DFT results

PBEsol gives Ta4Cr [R-3m] a DOS within ~0.2 eV of E_F of 1.145 states/eV per atom.

r2SCAN gives InGe [Fd-3m] a DOS within ~0.2 eV of E_F of 0.510 states/eV per atom.